Calculated properties

When the complex formed by O-site N and F in an interstitial position in bixbyite In2O3 (space group No. 206) (charge -1, spin 1/2, about C1 symmetry, nucleus: In with 5 O at 2.14 to 2.29 Å and 1 N at 2.18 Å, 2.18 Å from the atom with the most spin) is calculated with r²SCAN on HSE06 geometries (remark: a lower, rearranged state exists; the sign means little, as η is near 1), the indium-115 quadrupole coupling constant eQV_zz/h is 85.0 MHz.
When the complex formed by In-site Hf and a missing Zn atom in InGaZnO4 (space group No. 10) (Ga and Zn ordered in rows, charge 0, spin 1/2, on the In site with 6 O at a mean 2.19 Å, about C1 symmetry, nucleus: In with 6 O at 2.11 to 2.24 Å, 4.75 Å from the atom with the most spin) is calculated with PBEsol on HSE06 geometries (remark: this charge is never the stable one; the sign means little, as η is near 1), the indium-115 quadrupole coupling constant eQV_zz/h is 168 MHz.